First-principles data

Compound, System, Functional, Remark, Electromechanical coupling coefficient k_t² [%]
wurtzite Al0.75Sc0.25N with Gd on 12.5% of the cation sites, "stress-free, one quasi-random Al30Sc12Gd6N48 cell", DFT (LDA), the same calculation in r2SCAN+rVV10 missed its lab check, 22.5
Y-doped wurtzite Ga0.75Sc0.25N with Y on 16.7% of cation sites, "0 GPa, Ga28Sc12Y8N48 quasirandom supercell, single configuration", DFT (PBEsol), not checked against measurements, 17.7
wurtzite GaN with Ca on 33.3% of the cation sites and Nb on 16.7% of the cation sites, "stress-free, one quasi-random Ga24Ca16Nb8N48 cell", DFT (r2SCAN), not checked against measurements; functionals disagree widely, 1.7
La-doped wurtzite Ga0.75Sc0.25N with La on 4.17% of cation sites, "0 GPa, Ga34Sc12La2N48 quasirandom supercell, single configuration", hybrid DFT (HSE06), not checked against measurements, 7.8
wurtzite AlN with Mg on 25% of the cation sites and Ta on 12.5% of the cation sites, "(0001) film at +1% biaxial strain, one quasi-random Al30Mg12Ta6N48 cell", DFT (LDA), the same calculation in r2SCAN+rVV10 missed its lab check, 26.4
Gd-doped wurtzite AlN with Gd on 41.7% of cation sites, "0 GPa, Al28Gd20N48 quasirandom supercell, single configuration", DFT (r2SCAN), the same calculation in r2SCAN+rVV10 missed its lab check, 11.3
wurtzite AlN with Be on 25% of the cation sites and Ge on 25% of the cation sites, "stress-free, one quasi-random Al24Be12Ge12N48 cell", DFT (PBEsol), the same calculation in r2SCAN+rVV10 missed its lab check, 2.9
"wz-AlN:Zn,Si with 16.7% Zn and 16.7% Si as percentages of all cation sites", "(0001) film, equibiaxial strain +1%, one SQS realization, cell contents Al32Zn8Si8N48", r2SCAN+rVV10, this method missed its lab check, 5.6
wurtzite ZnO with Al on 12.5% of the cation sites and compensating vacancies on 6.25% of the cation sites, "stress-free, one quasi-random Zn39Al6O48 cell", r2SCAN+rVV10, not checked against measurements, 10.1
"wz-AlN:Sr,Hf with 4.17% Sr and 4.17% Hf as percentages of all cation sites", "0 GPa, Al44Sr2Hf2N48 quasirandom supercell, single configuration", DFT (LDA), the same calculation in r2SCAN+rVV10 missed its lab check, 9.7
La-doped wurtzite GaN with La on 4.17% of cation sites, "0 GPa, Ga46La2N48 quasirandom supercell, single configuration", DFT (r2SCAN), not checked against measurements, 1.6
"wurtzite AlN co-doped with 12.5% Mg and 12.5% Zr on the cation sublattice, with the dopants restricted to every other basal plane", "variable-cell relaxation to zero stress, Al36Mg6Zr6N48 supercell", DFT (LDA), the same calculation in r2SCAN+rVV10 missed its lab check, 12.2
B-doped wurtzite GaN with B on 4.17% of cation sites, "(0001) film, equibiaxial strain +3%, one SQS realization, cell contents Ga46B2N48", DFT (r2SCAN), not checked against measurements, 3.2
wurtzite AlN with In on 16.7% of the cation sites, "(0001) film at +2% biaxial strain, one quasi-random Al40In8N48 cell", r2SCAN+rVV10, this method missed its lab check, 9.7
Gd-doped wurtzite GaN with Gd on 8.33% of cation sites, "(0001) film, equibiaxial strain -1%, one SQS realization, cell contents Ga44Gd4N48", r2SCAN+rVV10, not checked against measurements, 2.1
"wz-GaN:Be,Ti with 12.5% Be and 12.5% Ti as percentages of all cation sites", "0 GPa, Ga36Be6Ti6N48 quasirandom supercell, single configuration", r2SCAN+rVV10, not checked against measurements, 2.8